First-principles data

We ran r²SCAN+rVV10 on P42/nmc ZrO$_2$ containing 3.12 cation% Sr, compensating O vacancies on 1.56% and further uncompensated O vacancies on 1.56% of the O sites (zero stress, one Zr$_{31}$SrO$_{62}$ special quasirandom structure (SQS)) and found that its effective coordination number of Sr is 6.9, its mean bond length of Sr is 2.450 Å, its effective coordination number of Zr is 6.5, its mean bond length of Zr is 2.151 Å, its effective coordination number of O is 3.3 and its mean bond length of O is 2.154 Å.